Within r²SCAN+D4, the (101) surface of Bi2O2Se (I4/mmm) (11.1 Å film) (remark: doubtful: it includes the strain energy of another functional's geometry) is found to have a surface energy of 0.6 J/m2.
Within GGA-PBEsol, an ordered TiSi0.5Ge0.5(11-20) slab (P-6m2) (slab thickness = 3.5 Å) is found to have a surface energy of 1.6 J/m2.
Within DFT-LDA, a Ge1 Ni1 Pt1 Si1(110) slab (P4mm) (slab thickness = 7.0 Å) (remark: doubtful: it includes the strain energy of another functional's geometry) is found to have a surface energy of 1.2 J/m2.
an Au1 In1 Se1 Te1(11-20) slab (R3m) (slab thickness = 9.1 Å) was studied in GGA-PBE, where its surface energy equals 0.1 J/m2.
Within PET-OMat-S (machine-learned potential), a Ni3 Sn2 Zn2(001) slab (C2/m) (slab thickness = 14.1 Å) is found to have a surface energy of 1.1 J/m2.
Within vdW-DF-cx, the (110) surface of Na2HgO2 (I4/mmm) (9.8 Å film) (remark: doubtful: it includes the strain energy of another functional's geometry) is found to have a surface energy of 0.5 J/m2.
Within PET-MAD-S 1.6 (machine-learned potential), the (0001) surface of hexagonal Na3Bi (P63/mmc) (14.0 Å film) is found to have a surface energy of 0.4 J/m2.
The (010) surface of HfSnO4 (Cmmm) (10.2 Å film) was studied in DFT-LDA (remark: doubtful: it includes the strain energy of another functional's geometry), where its surface energy equals 1.6 J/m2.
Within PET-MAD-S 1.6 (machine-learned potential), a B4 Mg1 Ti1(11-20) slab (P6/mmm) (slab thickness = 7.5 Å) is found to have a surface energy of 3.2 J/m2.
an ordered GaP0.4As0.6(100) slab (Imm2) (slab thickness = 3.9 Å) was studied in MACE-MPA-0 (machine-learned potential), where its surface energy equals 0.6 J/m2.
a S1 Ti1(11-20) slab (P-6m2) (slab thickness = 6.5 Å) was studied in GGA-PBE, where its surface energy equals 1.6 J/m2.
an antifluorite Mg2Si(110) slab (slab thickness = 11.2 Å) was studied in GGA-PBE, where its surface energy equals 0.8 J/m2.
a Ga3 S4 Sb1(100) slab (I4/mmm) (slab thickness = 13.5 Å) was studied in MACE-MPA-0 (machine-learned potential), where its surface energy equals 0.1 J/m2.
The (11-20) surface of KBiS2 (R-3m) (4.2 Å film) was studied in GGA-PBE, where its surface energy equals 0.2 J/m2.
a Co3 Cu2(001) slab (Immm) (slab thickness = 18.2 Å) was studied in GGA-PBE (remark: doubtful: it includes the strain energy of another functional's geometry), where its surface energy equals 2.7 J/m2.
Within GGA-PBE, a Hf1 N2 W1(11-20) slab (P-6m2) (slab thickness = 8.8 Å) is found to have a surface energy of 2.3 J/m2.
Within DFT-LDA, a cubic Ag2O(111) slab (Pn-3m) (slab thickness = 11.1 Å) (remark: doubtful: it includes the strain energy of another functional's geometry) is found to have a surface energy of 0.8 J/m2.
The (10-10) surface of HfTi2N3 (P-3m1) (5.3 Å film) was studied in BLYP (remark: doubtful: it includes the strain energy of another functional's geometry), where its surface energy equals 2.3 J/m2.
a Cd3 S1 Se1 Te1(010) slab (Imm2) (slab thickness = 8.9 Å) was studied in PW91 (remark: doubtful: it includes the strain energy of another functional's geometry), where its surface energy equals 0.2 J/m2.
Within GGA-PBEsol, the (110) surface of EuB6 (Pm-3m) (14.6 Å film) is found to have a surface energy of 3.2 J/m2.
Within PET-MAD-S 1.6 (machine-learned potential), the (001) surface of NaH (Fm-3m) (7.2 Å film) is found to have a surface energy of 0.3 J/m2.
The (100) surface of IrCuAl4 (I422) (6.1 Å film) was studied in SevenNet-0 (machine-learned potential), where its surface energy equals 1.3 J/m2.
Within DFT-LDA, a Co1 Ru3(001) slab (C2/m) (slab thickness = 4.6 Å) (remark: doubtful: it includes the strain energy of another functional's geometry) is found to have a surface energy of 3.5 J/m2.
Within WC, the (010) surface of Ta2S5 (Pmmn) (7.5 Å film) (remark: doubtful: it includes the strain energy of another functional's geometry) is found to have a surface energy of 0.7 J/m2.